Calculated properties

r2SCAN run on a-GaZnO (Ga:Zn = 2:1), O atom (bonded to 1 Ga and 2 Zn; 3.77 Å from the defect) at interstitial H (charge -1; as a hydroxyl; nearest metals Ga at 2.2 Å, Ga at 2.2 Å, Zn at 2.4 Å, Ga at 2.9 Å and Ga at 3.1 Å) (remark: not checked against measurements; a learned potential made the glass; metals trap two of the electrons; without the cell's charged background, about 0.2 eV higher per unit of positive charge; with the core hole its sign may differ) finished: initial-state O 1s binding-energy shift (relative to its element's mean in the defect-free film) = -1.13 eV, initial-state O 1s binding-energy shift (relative to the same atom without the defect) = -0.03 eV
r2SCAN run on amorphous In-Ga-Zn oxide (In:Ga:Zn = 1:3:6), O atom (bonded to 1 In, 1 Ga and 1 Zn; 2.82 Å from the defect) at an O vacancy holding two H (charge +2; as one H on metal and a hydroxyl; the missing O was bonded to 4 Zn; nearest metals Zn at 1.8 Å, Zn at 2.1 Å, Zn at 2.7 Å, Zn at 2.9 Å and Ga at 3.5 Å) (remark: not checked against measurements; a learned potential made the glass; without the cell's charged background, about 0.2 eV higher per unit of positive charge; with the core hole its sign may differ) finished: initial-state O 1s binding-energy shift (relative to its element's mean in the defect-free film) = 0.38 eV, initial-state O 1s binding-energy shift (relative to the same atom without the defect) = 0.33 eV
r2SCAN run on a-GaZnO (Ga:Zn = 1:2), O atom (neighbours Ga at 1.87 Å (which has 4 O), Ga at 1.89 Å (4 O), Zn at 2.08 Å (4 O), Zn at 2.10 Å (4 O)), defect-free, melt-quenched sample 7 (remark: not checked against measurements; a learned potential made the glass) finished: initial-state O 1s binding-energy shift (relative to its element's mean in the defect-free film) = 0.72 eV
r2SCAN run on Ga₂O₃ (amorphous), O atom (bonded to 3 Ga; 3.52 Å from the defect) at interstitial H (charge -1; as a hydroxyl; nearest metals Ga at 2.4 Å, Ga at 2.5 Å, Ga at 2.8 Å, Ga at 3.0 Å and Ga at 3.0 Å) (remark: not checked against measurements; a learned potential made the glass; metals trap two of the electrons; includes a lasting rearrangement of the glass; without the cell's charged background, about 0.2 eV higher per unit of positive charge; with the core hole its sign may differ) finished: initial-state O 1s binding-energy shift (relative to its element's mean in the defect-free film) = -0.14 eV, initial-state O 1s binding-energy shift (relative to the same atom without the defect) = -0.30 eV
r2SCAN run on amorphous In-Ga-Zn oxide (In:Ga:Zn = 2:3:1), O atom (bonded to 1 In and 2 Ga; 3.31 Å from the defect) (the lower in shift of 2 such) at interstitial H (charge -1; as a hydroxyl; nearest metals Ga at 2.4 Å, Ga at 2.5 Å, In at 2.6 Å, Ga at 2.8 Å and In at 3.2 Å) (remark: not checked against measurements; a learned potential made the glass; the structure isn't a minimum in HSE06; metals trap two of the electrons, and in HSE06 such forms are almost never as stable as charge +1; without the cell's charged background, about 0.2 eV higher per unit of positive charge; with the core hole its sign may differ) finished: initial-state O 1s binding-energy shift (relative to its element's mean in the defect-free film) = -0.26 eV, initial-state O 1s binding-energy shift (relative to the same atom without the defect) = -0.36 eV
r2SCAN run on a-InZnO (In:Zn = 5:1), O atom (bonded to 4 In; 3.00 Å from the defect) at an O vacancy (charge 0; the missing O was bonded to 2 In and 1 Zn; nearest metals In at 1.2 Å, In at 2.1 Å, Zn at 2.2 Å, Zn at 3.1 Å and In at 3.4 Å) (remark: not checked against measurements; a learned potential made the glass; with the core hole its sign may differ) finished: initial-state O 1s binding-energy shift (relative to its element's mean in the defect-free film) = 0.14 eV, initial-state O 1s binding-energy shift (relative to the same atom without the defect) = 0.13 eV
r2SCAN run on a-InGaO (In:Ga = 1:2), O atom (bonded to 3 In and 1 Ga; 3.12 Å from the defect) at interstitial H (charge -1; as H on metal; nearest metals Ga at 1.7 Å, In at 1.9 Å, Ga at 3.0 Å, Ga at 3.3 Å and In at 3.3 Å) (remark: not checked against measurements; a learned potential made the glass; usually not the lowest form at this charge; without the cell's charged background, about 0.2 eV higher per unit of positive charge; with the core hole its sign may differ) finished: initial-state O 1s binding-energy shift (relative to its element's mean in the defect-free film) = -0.03 eV, initial-state O 1s binding-energy shift (relative to the same atom without the defect) = -0.05 eV
r2SCAN run on a-InGaO (In:Ga = 3:1), O atom (bonded to 2 In and 1 Ga; 2.50 Å from the defect) at an O vacancy (charge +2; the missing O was bonded to 4 In; nearest metals In at 2.5 Å, In at 2.6 Å, In at 2.7 Å, In at 2.8 Å and Ga at 2.9 Å) (remark: not checked against measurements; a learned potential made the glass; without the cell's charged background, about 0.2 eV higher per unit of positive charge; with the core hole its sign may differ) finished: initial-state O 1s binding-energy shift (relative to its element's mean in the defect-free film) = 0.09 eV, initial-state O 1s binding-energy shift (relative to the same atom without the defect) = 0.34 eV
r2SCAN run on amorphous InGaZnO_x (In/Ga/Zn molar ratio 1/2/1), O atom (bonded to 1 In and 2 Ga; 2.88 Å from the defect) at interstitial H (charge -1; as H on metal; nearest metals Ga at 1.6 Å, Zn at 2.2 Å, Zn at 2.6 Å, Ga at 3.1 Å and Ga at 3.2 Å) (remark: not checked against measurements; a learned potential made the glass; usually not the lowest form at this charge; includes a lasting rearrangement of the glass; without the cell's charged background, about 0.2 eV higher per unit of positive charge; with the core hole its sign may differ) finished: initial-state O 1s binding-energy shift (relative to its element's mean in the defect-free film) = 0.15 eV, initial-state O 1s binding-energy shift (relative to the same atom without the defect) = 0.17 eV
r2SCAN run on a-GaZnO (Ga:Zn = 5:1), O atom (bonded to 2 Ga and 1 Zn; 3.10 Å from the defect) at interstitial H (charge -1; as H on metal; nearest metals Ga at 1.6 Å, Zn at 2.2 Å, Zn at 2.8 Å, Ga at 2.9 Å and Ga at 3.0 Å) (remark: not checked against measurements; a learned potential made the glass; usually not the lowest form at this charge; without the cell's charged background, about 0.2 eV higher per unit of positive charge; with the core hole its sign may differ) finished: initial-state O 1s binding-energy shift (relative to its element's mean in the defect-free film) = 0.08 eV, initial-state O 1s binding-energy shift (relative to the same atom without the defect) = 0.11 eV
r2SCAN run on a-InZnO (In:Zn = 1:2), O atom (bonded to 1 In and 3 Zn; 3.37 Å from the defect) at interstitial H (charge -1; as H on metal; nearest metals Zn at 1.6 Å, Zn at 1.8 Å, Zn at 2.5 Å, In at 2.9 Å and Zn at 3.3 Å) (remark: not checked against measurements; a learned potential made the glass; usually not the lowest form at this charge; without the cell's charged background, about 0.2 eV higher per unit of positive charge; with the core hole its sign may differ) finished: initial-state O 1s binding-energy shift (relative to its element's mean in the defect-free film) = 0.18 eV, initial-state O 1s binding-energy shift (relative to the same atom without the defect) = 0.02 eV
r2SCAN run on amorphous InGaZnO_x (In/Ga/Zn molar ratio 5/1/6), O atom (bonded to 2 In and 2 Zn; 3.36 Å from the defect) at an O vacancy with one H 2.6 Å away (charge -1; as H on metal; the missing O was bonded to 2 In and 2 Zn; the metals nearest to the vacant site are In at 1.6 Å, In at 1.9 Å, Zn at 2.6 Å, Zn at 2.7 Å and Zn at 2.9 Å) (remark: not checked against measurements; a learned potential made the glass; it may ionize in a larger cell; metals trap two of the electrons, and in HSE06 such forms are almost never as stable as charge +1; without the cell's charged background, about 0.2 eV higher per unit of positive charge; with the core hole its sign may differ) finished: initial-state O 1s binding-energy shift (relative to its element's mean in the defect-free film) = -0.27 eV, initial-state O 1s binding-energy shift (relative to the same atom without the defect) = -0.35 eV
r2SCAN run on amorphous In-Ga oxide (In:Ga = 1:1), O atom (neighbours Ga at 1.83 Å (which has 3 O), In at 2.06 Å (6 O), In at 2.10 Å (5 O); 2.4 Å from the defect) at an O vacancy holding one H (charge -1; as H on metal; the missing O was bonded to 1 In and 3 Ga; nearest metals In at 1.5 Å, Ga at 1.7 Å, Ga at 2.1 Å, Ga at 2.7 Å and Ga at 3.0 Å) (remark: not checked against measurements; a learned potential made the glass; metals trap two of the electrons, and in HSE06 such forms are almost never as stable as charge +1; includes a lasting rearrangement of the glass; without the cell's charged background, about 0.2 eV higher per unit of positive charge; with the core hole its sign may differ) finished: initial-state O 1s binding-energy shift (relative to its element's mean in the defect-free film) = -0.14 eV, initial-state O 1s binding-energy shift (relative to the same atom without the defect) = -0.58 eV
r2SCAN run on amorphous InGaZnO_x (In/Ga/Zn molar ratio 1/4/1), O atom (bonded to 3 Ga; 3.98 Å from the defect) at an O vacancy (charge +2; the missing O was bonded to 2 Ga and 1 Zn; nearest metals Ga at 2.1 Å, Ga at 2.4 Å, Ga at 2.8 Å, Ga at 3.0 Å and Zn at 3.2 Å) (remark: not checked against measurements; a learned potential made the glass; without the cell's charged background, about 0.2 eV higher per unit of positive charge; with the core hole its sign may differ) finished: initial-state O 1s binding-energy shift (relative to its element's mean in the defect-free film) = 0.35 eV, initial-state O 1s binding-energy shift (relative to the same atom without the defect) = 0.07 eV
r2SCAN run on amorphous In2O3, O atom (bonded to 4 In; 2.65 Å from the defect) at an O vacancy with one H 2.8 Å away (charge -1; as H on metal; the missing O was bonded to 4 In; the metals nearest to the vacant site are In at 1.8 Å, In at 2.1 Å, In at 2.1 Å, In at 2.6 Å and In at 3.7 Å) (remark: not checked against measurements; a learned potential made the glass; it may ionize in a larger cell; metals trap two of the electrons, and in HSE06 such forms are almost never as stable as charge +1; without the cell's charged background, about 0.2 eV higher per unit of positive charge; with the core hole its sign may differ) finished: initial-state O 1s binding-energy shift (relative to its element's mean in the defect-free film) = 0.32 eV, initial-state O 1s binding-energy shift (relative to the same atom without the defect) = 0.04 eV
r2SCAN run on a-GaZnO (Ga:Zn = 1:1), O atom (bonded to 2 Ga and 1 Zn; 3.28 Å from the defect) (the higher in shift of 2 such) at an O vacancy (charge +2; the missing O was bonded to 2 Ga and 1 Zn; nearest metals Ga at 2.0 Å, Ga at 2.4 Å, Zn at 2.7 Å, Ga at 3.5 Å and Ga at 3.7 Å) (remark: not checked against measurements; a learned potential made the glass; without the cell's charged background, about 0.2 eV higher per unit of positive charge; with the core hole its sign may differ) finished: initial-state O 1s binding-energy shift (relative to its element's mean in the defect-free film) = 0.29 eV, initial-state O 1s binding-energy shift (relative to the same atom without the defect) = 0.11 eV
r2SCAN run on amorphous In-Ga-Zn oxide (In:Ga:Zn = 10:1:1), O atom (bonded to 3 In and 1 Zn; 3.15 Å from the defect) at interstitial H (charge +1; as a hydroxyl; nearest metals In at 2.7 Å, In at 2.7 Å, In at 2.9 Å, Zn at 3.1 Å and In at 3.1 Å) (remark: not checked against measurements; a learned potential made the glass; without the cell's charged background, about 0.2 eV higher per unit of positive charge; with the core hole its sign may differ) finished: initial-state O 1s binding-energy shift (relative to its element's mean in the defect-free film) = -0.12 eV, initial-state O 1s binding-energy shift (relative to the same atom without the defect) = -0.01 eV
r2SCAN run on amorphous In-Ga-Zn oxide (In:Ga:Zn = 3:1:1), O atom (bonded to 2 In and 1 Ga; 2.40 Å from the defect) at an O vacancy with one H 2.9 Å away (charge -1; as H on metal; the missing O was bonded to 2 In, 1 Ga and 1 Zn; the metals nearest to the vacant site are Ga at 1.4 Å, In at 2.0 Å, In at 2.2 Å, Zn at 2.4 Å and Ga at 3.2 Å) (remark: not checked against measurements; a learned potential made the glass; the structure isn't a minimum in HSE06; it may ionize in a larger cell; metals trap two of the electrons, and in HSE06 such forms are almost never as stable as charge +1; without the cell's charged background, about 0.2 eV higher per unit of positive charge; with the core hole its sign may differ) finished: initial-state O 1s binding-energy shift (relative to its element's mean in the defect-free film) = -0.52 eV, initial-state O 1s binding-energy shift (relative to the same atom without the defect) = -0.41 eV
r2SCAN run on amorphous InGaZnO_x (In/Ga/Zn molar ratio 4/1/1), O atom (of a hydroxyl; neighbours In at 2.16 Å (which has 6 O), In at 2.23 Å (5 O), In at 2.51 Å (6 O); H at 0.988 Å; 0.99 Å from the defect) at interstitial H (charge +1; as a hydroxyl; nearest metals Ga at 2.6 Å, In at 2.6 Å, In at 2.8 Å, In at 3.0 Å and In at 3.3 Å) (remark: not checked against measurements; a learned potential made the glass; the structure isn't a minimum in HSE06; includes a lasting rearrangement of the glass; without the cell's charged background, about 0.2 eV higher per unit of positive charge; with the core hole its sign may differ) finished: initial-state O 1s binding-energy shift (relative to its element's mean in the defect-free film) = 0.73 eV, initial-state O 1s binding-energy shift (relative to the same atom without the defect) = 0.52 eV
r2SCAN run on amorphous In-Zn oxide (In:Zn = 1:3), O atom (bonded to 4 Zn; 3.02 Å from the defect) at an O vacancy holding two H (charge +2; as one H on metal and a hydroxyl; the missing O was bonded to 1 In and 3 Zn; nearest metals In at 1.9 Å, Zn at 2.2 Å, Zn at 2.2 Å, Zn at 2.3 Å and In at 3.3 Å) (remark: not checked against measurements; a learned potential made the glass; without the cell's charged background, about 0.2 eV higher per unit of positive charge; with the core hole its sign may differ) finished: initial-state O 1s binding-energy shift (relative to its element's mean in the defect-free film) = 0.34 eV, initial-state O 1s binding-energy shift (relative to the same atom without the defect) = 0.34 eV
r2SCAN run on amorphous InGaZnO_x (In/Ga/Zn molar ratio 1/1/4), O atom (bonded to 1 Ga and 3 Zn; 3.60 Å from the defect) at interstitial H (charge +1; as a hydroxyl; nearest metals Zn at 2.4 Å, Ga at 2.4 Å, Zn at 2.6 Å, In at 2.7 Å and Ga at 3.3 Å) (remark: not checked against measurements; a learned potential made the glass; includes a lasting rearrangement of the glass; without the cell's charged background, about 0.2 eV higher per unit of positive charge; with the core hole its sign may differ) finished: initial-state O 1s binding-energy shift (relative to its element's mean in the defect-free film) = 0.27 eV, initial-state O 1s binding-energy shift (relative to the same atom without the defect) = 0.34 eV
r2SCAN run on a-InGaO (In:Ga = 1:5), O atom (bonded to 3 Ga; 2.79 Å from the defect) at interstitial H (charge -1; as a hydroxyl; nearest metals Ga at 2.6 Å, Ga at 2.6 Å, Ga at 2.7 Å, Ga at 2.8 Å and Ga at 3.0 Å) (remark: not checked against measurements; a learned potential made the glass; metals trap two of the electrons, and in HSE06 such forms are almost never as stable as charge +1; includes a lasting rearrangement of the glass; without the cell's charged background, about 0.2 eV higher per unit of positive charge; with the core hole its sign may differ) finished: initial-state O 1s binding-energy shift (relative to its element's mean in the defect-free film) = 0.44 eV, initial-state O 1s binding-energy shift (relative to the same atom without the defect) = -0.31 eV
r2SCAN run on non-crystalline InGaZnO₄ formed by cooling at 270 kelvin per picosecond, O atom (bonded to 1 In, 1 Ga and 1 Zn; to 1 In, 1 Ga and 2 Zn without the defect; 3.72 Å from the defect) at interstitial H (charge +1; as a hydroxyl; nearest metals Zn at 2.3 Å, Zn at 2.5 Å, Ga at 2.7 Å, Ga at 3.0 Å and In at 3.0 Å) (remark: not checked against measurements; a learned potential made the glass; without the cell's charged background, about 0.2 eV higher per unit of positive charge; with the core hole its sign may differ) finished: initial-state O 1s binding-energy shift (relative to its element's mean in the defect-free film) = -0.10 eV, initial-state O 1s binding-energy shift (relative to the same atom without the defect) = -0.04 eV
r2SCAN run on amorphous InGaZnO_x (In/Ga/Zn molar ratio 1/1/2), O atom (bonded to 2 In and 2 Zn; 3.96 Å from the defect) at an O vacancy with one H 2.1 Å away (charge -1; as H on metal; the missing O was bonded to 2 Ga and 1 Zn; the metals nearest to the vacant site are Ga at 1.4 Å, Ga at 1.4 Å, Zn at 2.1 Å, In at 3.1 Å and Zn at 3.1 Å) (remark: not checked against measurements; a learned potential made the glass; metals trap two of the electrons, and in HSE06 such forms are almost never as stable as charge +1; without the cell's charged background, about 0.2 eV higher per unit of positive charge; with the core hole its sign may differ) finished: initial-state O 1s binding-energy shift (relative to its element's mean in the defect-free film) = -0.15 eV, initial-state O 1s binding-energy shift (relative to the same atom without the defect) = 0.07 eV
r2SCAN run on a-GaZnO (Ga:Zn = 1:5), O atom (bonded to 4 Zn; 2.58 Å from the defect) at interstitial H (charge -1; as a hydroxyl; nearest metals Zn at 2.4 Å, Zn at 2.5 Å, Zn at 2.6 Å, Zn at 2.6 Å and Zn at 2.8 Å) (remark: not checked against measurements; a learned potential made the glass; it may ionize in a larger cell; metals trap two of the electrons, and in HSE06 such forms are almost never as stable as charge +1; includes a lasting rearrangement of the glass; without the cell's charged background, about 0.2 eV higher per unit of positive charge; with the core hole its sign may differ) finished: initial-state O 1s binding-energy shift (relative to its element's mean in the defect-free film) = 0.47 eV, initial-state O 1s binding-energy shift (relative to the same atom without the defect) = 0.40 eV
r2SCAN run on amorphous InGaZnO_x (In/Ga/Zn molar ratio 1/3/2), O atom (bonded to 2 Ga and 1 Zn; 2.96 Å from the defect) at an O vacancy holding one H (charge +1; as H on metal; the missing O was bonded to 3 Ga; nearest metals Ga at 1.8 Å, Ga at 1.8 Å, Ga at 3.3 Å, Ga at 3.4 Å and Ga at 3.4 Å) (remark: not checked against measurements; a learned potential made the glass; without the cell's charged background, about 0.2 eV higher per unit of positive charge; with the core hole its sign may differ) finished: initial-state O 1s binding-energy shift (relative to its element's mean in the defect-free film) = 0.28 eV, initial-state O 1s binding-energy shift (relative to the same atom without the defect) = 0.12 eV
r2SCAN run on a-InGaO (In:Ga = 2:1), O atom (bonded to 3 In and 1 Ga; 3.85 Å from the defect) at an O vacancy holding two H (charge +2; as one H on metal and a hydroxyl; the missing O was bonded to 4 In; nearest metals In at 2.1 Å, In at 2.2 Å, In at 2.5 Å, In at 2.6 Å and Ga at 3.6 Å) (remark: not checked against measurements; a learned potential made the glass; without the cell's charged background, about 0.2 eV higher per unit of positive charge; with the core hole its sign may differ) finished: initial-state O 1s binding-energy shift (relative to its element's mean in the defect-free film) = 0.30 eV, initial-state O 1s binding-energy shift (relative to the same atom without the defect) = 0.11 eV
r2SCAN run on amorphous In-Zn oxide (In:Zn = 1:1), O atom (bonded to 2 In and 2 Zn; 3.59 Å from the defect) at an O vacancy (charge +2; the missing O was bonded to 2 In and 2 Zn; nearest metals Zn at 2.1 Å, Zn at 2.2 Å, In at 2.3 Å, In at 2.8 Å and In at 3.3 Å) (remark: not checked against measurements; a learned potential made the glass; without the cell's charged background, about 0.2 eV higher per unit of positive charge; with the core hole its sign may differ) finished: initial-state O 1s binding-energy shift (relative to its element's mean in the defect-free film) = -0.11 eV, initial-state O 1s binding-energy shift (relative to the same atom without the defect) = 0.09 eV
r2SCAN run on amorphous In-Ga-Zn oxide (In:Ga:Zn = 5:1:3), O atom (bonded to 2 In and 2 Zn; 4.00 Å from the defect) at interstitial H (charge +1; as a hydroxyl; nearest metals In at 2.6 Å, In at 2.6 Å, In at 2.7 Å, In at 2.7 Å and In at 2.8 Å) (remark: not checked against measurements; a learned potential made the glass; without the cell's charged background, about 0.2 eV higher per unit of positive charge; with the core hole its sign may differ) finished: initial-state O 1s binding-energy shift (relative to its element's mean in the defect-free film) = 0.00 eV, initial-state O 1s binding-energy shift (relative to the same atom without the defect) = 0.06 eV
r2SCAN run on amorphous In-Zn oxide (In:Zn = 2:1), O atom (bonded to 3 In and 1 Zn; 3.17 Å from the defect) at an O vacancy holding two H (charge 0; as two H on metals; the missing O was bonded to 4 In; nearest metals In at 2.1 Å, In at 2.3 Å, In at 2.4 Å, In at 2.8 Å and Zn at 3.7 Å) (remark: not checked against measurements; a learned potential made the glass; with the core hole its sign may differ) finished: initial-state O 1s binding-energy shift (relative to its element's mean in the defect-free film) = -0.38 eV, initial-state O 1s binding-energy shift (relative to the same atom without the defect) = 0.00 eV
r2SCAN run on amorphous In-Ga-Zn oxide (In:Ga:Zn = 2:1:3), O atom (neighbours In at 2.13 Å (which has 5 O), In at 2.16 Å (5 O), In at 2.23 Å (6 O), In at 2.27 Å (6 O); 2.84 Å from the defect) at an O vacancy (charge 0; the missing O was bonded to 1 In, 1 Ga and 1 Zn; nearest metals Ga at 1.7 Å, Zn at 1.7 Å, In at 2.2 Å, In at 3.0 Å and Zn at 3.3 Å) (remark: not checked against measurements; a learned potential made the glass; with the core hole its sign may differ) finished: initial-state O 1s binding-energy shift (relative to its element's mean in the defect-free film) = 0.28 eV, initial-state O 1s binding-energy shift (relative to the same atom without the defect) = 0.26 eV
r2SCAN run on amorphous InGaZnO_x (In/Ga/Zn molar ratio 2/1/1), O atom (bonded to 1 Ga and 2 Zn; to 1 Ga and 3 Zn without the defect; 3.34 Å from the defect) at an O vacancy (charge +2; the missing O was bonded to 1 In, 2 Ga and 1 Zn; nearest metals Ga at 2.1 Å, Ga at 2.3 Å, In at 2.7 Å, Ga at 3.0 Å and Zn at 3.0 Å) (remark: not checked against measurements; a learned potential made the glass; includes a lasting rearrangement of the glass; without the cell's charged background, about 0.2 eV higher per unit of positive charge; with the core hole its sign may differ) finished: initial-state O 1s binding-energy shift (relative to its element's mean in the defect-free film) = -0.19 eV, initial-state O 1s binding-energy shift (relative to the same atom without the defect) = -0.07 eV